Q: What does r2SCAN give for Li₂CdCl₂Br₂ (#65) (lattice parameters set to Li₂MgCl₂Br₂ values)?
A: The lowest ω_opt(Γ) (< 0 if imaginary) is 69.91 cm⁻¹, the relative permittivity ε_r (electronic contribution, averaged over directions) is 3.375 and the polarization-averaged long-wavelength refractive index is 1.837.

Q: What does EAM (force field) give for purple plague (AuAl2) (Fm-3m) (+1.2% biaxial strain in the (001) plane)?
A: The lowest ω_opt(Γ) (< 0 if imaginary) is 166.4 cm⁻¹.

Q: What does MACE-MPA-0 (machine-learned potential) give for orthorhombic PtSi (Pnma)?
A: The lowest ω_opt(Γ) (< 0 if imaginary) is 17.22 cm⁻¹.

Q: What does r2SCAN give for the cesium gadolinium sulfide CsGdS₂ (#194)?
A: The lowest ω_opt(Γ) (< 0 if imaginary) is 35.97 cm⁻¹.